Computed values

CuV5(010) in Cmmm, no. 65, thickness t = 18.0 Å by HISS → density of states within about 0.2 eV of the Fermi level 0.867 states/eV per atom
HgK2Cl4(010) in C2/m, no. 12, thickness t = 6.2 Å by WC → electron affinity 3.36 eV
Mg6CrS8 in Fm-3m, neutral O interstitial, 30-atom cell by r2SCAN meta-GGA → density of states within about 0.4 eV of the Fermi level 0.391 states/eV per atom, spin polarisation near the Fermi level 47.77 %, net spin moment of the cell 4.113 μB, largest spin moment on one atom 2.754 μB
KRb3Cl8 in P1, no. 1 by GGA-PBEsol (remark: doubtful) → hole mass (harmonic mean over directions) 1.022 m_e